DFT results

According to r²SCAN, amorphous Si55Al24B21 oxynitride with 31% N (remark: a learned potential made the glass) has a zero-frequency dielectric constant of 5.661. According to r²SCAN, melt-quenched amorphous Si–Te–O (25.3 at.% Si, 8 at.% Te and 66.7 at.% O) (remark: a learned potential made the glass) has a zero-frequency dielectric constant of 5.801. At the r²SCAN level, melt-quenched amorphous Hf–Al–Zr–O (20.7 at.% Hf, 6.9 at.% Al, 6.9 at.% Zr and 65.5 at.% O) (remark: a learned potential made the glass) shows a zero-frequency dielectric constant of 19.154. According to r²SCAN, melt-quenched amorphous Si–Y–O–N (40.3 at.% Si, 2.1 at.% Y, 5.2 at.% O and 52.4 at.% N) (remark: a learned potential made the glass) has a zero-frequency dielectric constant of 9.182. According to r²SCAN, melt-quenched amorphous Hf–Al–O (18.8 at.% Hf, 17.4 at.% Al and 63.8 at.% O) (remark: a learned potential made the glass) has a zero-frequency dielectric constant of 14.849. At the r²SCAN level, amorphous Si22Se68S10 (remark: a learned potential made the glass) shows a zero-frequency dielectric constant of 6.013. At the r²SCAN level, melt-quenched amorphous Hf–Ti–Al–Si–O (19.4 at.% Hf, 8.1 at.% Ti, 3.7 at.% Al, 2.7 at.% Si and 66 at.% O) (remark: a learned potential made the glass) shows a zero-frequency dielectric constant of 17.811. According to r²SCAN, melt-quenched amorphous Al–B–O (31.6 at.% Al, 8.4 at.% B and 60 at.% O) (remark: a learned potential made the glass) has a zero-frequency dielectric constant of 7.142.